a-InGaZnO4 model prepared by cooling at 3 K/ps, Ga atom (bonded to 4 O; 1.87 Å from the defect) at an O vacancy (charge +2; the missing O was bonded to 2 Ga and 1 Zn; nearest metals Ga at 1.9 Å, Ga at 2.0 Å, Zn at 2.7 Å, Zn at 2.8 Å and Zn at 3.2 Å) by LAK on r²SCAN geometries (remark: such values missed their lab check; a learned potential made the glass) → ⁷¹Ga quadrupole coupling constant (C_Q) 24.7 MHz
C (Fd-3m), vanadium substitutional, charge state q = 0, spin S = 1/2 by r²SCAN (remark: rough, as its electronic state depends on the k-points) → V–C distance to the 4 nearest C neighbors 1.81 Å, V–C bond-stretching force constant (4 nearest C neighbours) 29.2 eV/Å²
a free-standing (-101) film of 8 cation layers cut from monoclinic (P21/c) HfO2, at -1.5% biaxial strain, bare by HSE06 on r²SCAN+rVV10 geometries (remark: not checked against measurements) → γ_surf (mean of both faces, relative to the equally strained crystal) 1.44 J/m2, energy above the unstrained bulk P21/c phase 393.7 meV per cation, energy of the bulk counterpart under the same strain above the strain-free bulk P21/c phase 15.9 meV per cation, magnitude of the vacuum-level offset between the two faces 0.00 eV
O vacancy in the vicinity of the a-Al2O3/a-HfO2 interface, at a depth of 5.1 Å in amorphous Al2O3 from interface 2, 3-fold coordinated by Al by HSE (remark: one site in one model) → net spin moment of the cell at charge 0 0.00 μ_B, shortest Al–Al internuclear distance across the vacancy with defect charge q = 0 2.66 Å
RuAl (CsCl prototype), Σ3 (112)[1-10] symmetric tilt grain boundary, W on Ru site, 0.87 nm² per solute atom by GGA-PBEsol (remark: not checked against measurements) → minimum segregation energy over all sites, relative to a substitutional site in bulk RuAl (negative if bound) -0.72 eV
monoclinic ZrO2, indium at the zirconium position, charge -1, atom: Zr with 7 O at 2.00 to 2.29 Å, 3.9 Å from the defect by PBEsol ΔSCF on r²SCAN geometries (remark: such values missed their lab check, which had only other elements) → ΔEB(Zr 3d) relative to the perfect crystal -0.27 eV
diamond cubic Si (Fd-3m), S on Si's site next to interstitial O, charge +1, spin 1/2, about C1 symmetry, nucleus: S with 3 Si at 2.26 to 2.36 Å, part of the defect, 2.93 Å from the atom with the most spin by PBEsol on HSE06 geometries (remark: the isotropic part lacks core polarization) → isotropic component of the sulfur-33 hyperfine interaction 129 MHz, ³³S anisotropic hf interaction constant b (A_parallel = a_iso + 2b) 0.85 MHz
amorphous In-Ga-Zn oxide (In:Ga:Zn = 2:2:1), O atom (bonded to 1 In and 2 Ga; 4.00 Å from the defect) at interstitial H (charge -1; as H on metal; nearest metals In at 2.0 Å, Ga at 2.1 Å, In at 2.2 Å, Ga at 2.6 Å and Ga at 3.0 Å) by r²SCAN (remark: not checked against measurements; a learned potential made the glass; usually not the lowest form at this charge; without the cell's charged background, about 0.2 eV higher per unit of positive charge; with the core hole its sign may differ) → O 1s BE shift (initial state only) vs. mean O BE of the defect-free film -0.49 eV, initial-state ΔBE(O 1s) vs. the same atom without the defect -0.14 eV
gaseous ZrO, name: zirconium monoxide by B2GP-PLYP-D3(BJ)//ωB97X-D3(BJ) (remark: not checked against measurements; a ground state's spin is unsure) → EA_vert 1.00 eV, adiabatic electron affinity 1.08 eV
H-covered Si(001)-2×1, reaction Si3H8(g) + H* → SiH3* + Si2H6(g) (exchange with a surface group; the molecule's Si atom gives one of its own H atoms to the leaving group, and takes the surface's) at a surface Ge atom next to Si, 2.36 nm² cell by r²SCAN+rVV10 → ZPE contribution to the surface reaction barrier Ea, referenced to the adsorbed reactant -0.06 eV, ΔE_ZPE of the TS with respect to the separated reactants -0.03 eV, change in zero-point energy on adsorption, before reaction 0.04 eV, ZPE correction to the reaction energy, separated reactants → separated products 0.00 eV
an isolated pair of neutral Ti and Re atoms, lowest electronic state found, spin-unrestricted by scalar-relativistic ωB97M-V (remark: unlike r2SCAN's) → 2M_S at R = 0.35 Å 1
amorphous SiO2 with 4.1 Si-CH3 per nm², methoxo(methyl)bis(methylcyclopentadienyl)hafnium adsorbed, 1.45 nm² cell by transition-state theory on r²SCAN+rVV10 (remark: not checked against measurements; one patch of a glass that a learned potential made; the slab may have a lower form) → molecular desorption activation energy from the local Arrhenius slope at 250 °C 0.61 eV, lg(A/s⁻¹) for desorption of the undissociated molecule, T = 250 °C 18.4, log10 k_des (k_des in s⁻¹) for desorption of the intact molecule at 150 °C 11.0, log10 k_des (k_des in s⁻¹) for desorption of the intact molecule at 250 °C 12.4
the reaction CH3OH* + F* → CH3O* + HF* on W(110) by harmonic transition-state theory on optB88-vdW//rev-vdW-DF2 (remark: the same calculation in rev-vdW-DF2 missed its lab check on barriers) → common logarithm of the rate constant of the back reaction in s⁻¹ per site, at 300 °C and unit coverages 10.1
aqueous-phase Al–O bond scission by HF + H3O⁺ in the Al2O3 model cluster Al(OH)F(H2O)-OAl(OH)2(H2O), with 3 extra waters treated explicitly, 1 mol L⁻¹ preassembled etchant, metal first coordinates the incoming group by ωB97M-V/SMD//B3LYP-D4 (remark: this method missed its lab check; includes the metal's uptake of water; the metal may hold too few waters; forms with a further bridge, which can be much lower, were left out) → electronic energy of the reactant complex relative to the isolated reactants -167.6 kJ mol⁻¹, electronic energy of the first saddle point (Al–F bond making with H transfer) relative to the separated-reactant asymptote -109.5 kJ mol⁻¹, INT electronic energy vs. separated reactants (non-water ligand added to metal, target bond unbroken) -188.3 kJ mol⁻¹, ΔE(TS2, Al–O cleavage) relative to separated reactants -143.1 kJ mol⁻¹, Eel(product complex) − Eel(separated reactants) -158.1 kJ mol⁻¹
a vacancy of N at the 180° domain wall on (21-30) in wurtzite AlN, an IDB* with a kink every 2½ cells, whose step moves those kinks, charge +1, one defect per 82 Å² of wall by PBEsol on r²SCAN+rVV10 geometries (remark: not checked against measurements) → energy barrier for moving the defect-free domain wall over the same wall area 0.940 eV
oxygen vacancy in amorphous In–Ga–Zn–O (In:Ga:Zn = 2:3:1), site-averaged, EF at the CBM, relative to ½O2 by r²SCAN (remark: a learned potential made the glass; not checked against measurements) → defect formation energy, q = +2 3.19 eV
single gas-phase pair of neutral Al and Si atoms, lowest-energy electronic solution found, vs. two non-interacting atoms by scalar-relativistic PBE0 (remark: not checked against measurements) → energy relative to the separated atoms at R = 0.9 Å 72.20 eV, energy relative to the separated atoms at R = 1 Å 49.31 eV, energy relative to the separated atoms at R = 1.1 Å 34.60 eV, energy relative to the separated atoms at R = 1.2 Å 24.56 eV, energy relative to the separated atoms at R = 1.3 Å 17.23 eV, energy relative to the separated atoms at R = 1.4 Å 11.57 eV
the aqueous reaction H2O + Si(OH)(OSiH3)(NHSiH3)2 → SiH3(NH2) + Si(OH)2(OSiH3)(NHSiH3), undissociated molecules at 1 mol/L in pure water, no explicit solvent by PBE0-D3(BJ)/SMD//B3LYP-D4 (remark: checked against only a few measurements) → free-energy change ΔG from reactants to products at 25 °C -32.2 kJ mol⁻¹
magnesium and silicon co-doped AlN, rocksalt phase, at 12.5% and 12.5% of the cation sites, respectively, stress-free, Al36Mg6Si6N48 SQS supercell, one configuration by r²SCAN+rVV10 → average effective coordination number of Al 5.9, average length of bonds to Al 2.019 Å, average effective coordination number of Si 5.9, average length of bonds to Si 1.936 Å, average effective coordination number of Mg 5.9, average length of bonds to Mg 2.096 Å
a 5-layer stack of BN in Ab Bc Ca Ab Ca stacking, sites lettered from the bottom, anions in capitals by r²SCAN+rVV10 (remark: not checked against measurements) → change in average atomic-site electrostatic potential from layer 4 to layer 5 (numbered from the bottom up) -139.0 mV, charge transfer (CT) in electrons from lower layer 4 to upper layer 5 3.29 ×10¹² cm⁻²
amorphous Ga-Zn-O with Ga:Zn = 1:1, Ga atom (neighbours O at 1.78, 1.84 and 1.91 Å; H at 1.67 Å; nearest metal Zn at 2.90 Å; 1.67 Å from the defect) at an O vacancy holding one H (charge -1; as H on metal; the missing O was bonded to 2 Ga and 2 Zn; nearest metals Zn at 1.9 Å, Ga at 2.1 Å, Ga at 2.1 Å, Zn at 2.2 Å and Zn at 3.2 Å) by HSE06 ΔSCF on r²SCAN geometries (remark: not checked against measurements; a learned potential made the glass; metals trap two of the electrons, and in HSE06 such forms are almost never as stable as charge +1; without the cell's charged background, about 0.2 eV higher per unit of positive charge) → core-electron binding energy shift ΔCEBE of Ga 2p from the Ga mean in the defect-free film 0.17 eV
aqueous [Cr(C5H7O2)(H2O)4]²⁺, octahedral, quartet, ligand bound by 2 carbonyl O; ligand, in any protonation state: acetylacetonate by ωB97M-V/SMD//B3LYP-D4 with no outer waters → Cr partial atomic charge (IAO) 1.56 e, intrinsic atomic orbital charge on the acetylacetonate ligand -0.34 e, mean q_IAO per H₂O ligand 0.19 e, partial charge on the most positive H atom from intrinsic atomic orbital analysis 0.450 e, Cr spin population 2.93
Ta_4 on clean MgO(100), no chemical reaction with the support by r²SCAN+rVV10 (remark: this method missed its lab check) → energy of the heaped or upright form less the flat-lying form 0.76 eV
the aqueous equilibrium [Hf(OH)4(H2O)2] + HCO3⁻ + H⁺ ⇌ [Hf(CO3)(OH)2(H2O)3] + H2O, ligand, in any protonation state: carbonate by ωB97M-V/SMD//B3LYP-D4 with 12 explicit outer waters (remark: not checked against measurements, and ωB97M-V/SMD's mean absolute error on binding constants is 1.8 log units) → log K value for the reaction at 25 °C 10.6, ΔrG⦵(25 °C) -60.6 kJ mol⁻¹